First-principles data

Task: estimate the ωB97M-V//ωB97X-D3(BJ) result for the gas-phase dissociative electron attachment e⁻ + V(NEtMe) → V⁻ + NEtMe (remark: not checked against measurements).
Answer: minimum energy thermochemically required for the reaction at 0 K 2.29 eV

Q: What does r2SCAN-D4//ωB97X-D3(BJ) give for the gas-phase dissociative electron attachment e⁻ + GeH2(OMe)2 → GeH(OMe)2⁻ + H (remark: not checked against measurements)?
A: The minimum energy thermochemically required for the reaction at 0 K is 1.34 eV.

Task: estimate the B2GP-PLYP-D3(BJ)//ωB97X-D3(BJ) result for the gas-phase dissociative ionization e⁻ + SbFBr2 → SbFBr + Br⁺ + 2 e⁻ (remark: not checked against measurements).
Answer: minimum energy thermochemically required for the reaction at 0 K 14.54 eV

Task: estimate the ωB97M-V//ωB97X-D3(BJ) result for the gas-phase dissociative electron attachment e⁻ + MgH(OMe) → Mg(OMe) + H⁻ (remark: not checked against measurements).
Answer: minimum energy thermochemically required for the reaction at 0 K 2.33 eV

Task: estimate the PBE0-D3(BJ)//ωB97X-D3(BJ) result for SO(g) + e⁻ → S⁻(g) + O(g) (remark: not checked against measurements).
Answer: minimum energy thermochemically required for the reaction at 0 K 3.34 eV

Q: What does r2SCAN-D4//ωB97X-D3(BJ) give for electron-impact ion-pair formation from gas-phase GeH(SiH3) yielding GeH⁺ and SiH3⁻ (remark: not checked against measurements)?
A: The minimum energy thermochemically required for the reaction at 0 K is 9.04 eV.

Q: What does B2GP-PLYP-D3(BJ)//ωB97X-D3(BJ) give for gas-phase negative ion formation via e⁻ + TeOCl2 → TeCl2⁻ + O (remark: not checked against measurements)?
A: The minimum energy thermochemically required for the reaction at 0 K is 1.00 eV.

Task: estimate the ωB97M-V//ωB97X-D3(BJ) result for the gas-phase dissociative ionization e⁻ + SnCl2(NMe2) → SnCl(NMe2)⁺ + Cl + 2 e⁻ (remark: not checked against measurements; a structure keeps a stray imaginary mode).
Answer: minimum energy thermochemically required for the reaction at 0 K 10.07 eV

Q: What does B2GP-PLYP-D3(BJ)//ωB97X-D3(BJ) give for gas-phase negative ion formation via e⁻ + AlCl2(NH2) → AlCl(NH2)⁻ + Cl (remark: not checked against measurements)?
A: The minimum energy thermochemically required for the reaction at 0 K is 3.42 eV.

Q: What does CCSD(T)//ωB97X-D3(BJ) give for the gas-phase ion-pair dissociation e⁻ + NiFCl → NiCl⁺ + F⁻ + e⁻ (remark: not checked against measurements)?
A: The minimum energy thermochemically required for the reaction at 0 K is 10.71 eV.

Q: What does ωB97M-V//ωB97X-D3(BJ) give for the gas-phase EI fragmentation TeO2F + e⁻ → [TeO2]⁺ + F + 2e⁻ (remark: not checked against measurements)?
A: The minimum energy thermochemically required for the reaction at 0 K is 13.29 eV.

Q: What does PBE0-D3(BJ)//ωB97X-D3(BJ) give for the gas-phase ion-pair formation e⁻ + SiMe2(OH)2 → SiMe2(OH)⁺ + OH⁻ + e⁻ (remark: not checked against measurements)?
A: The minimum energy thermochemically required for the reaction at 0 K is 10.13 eV.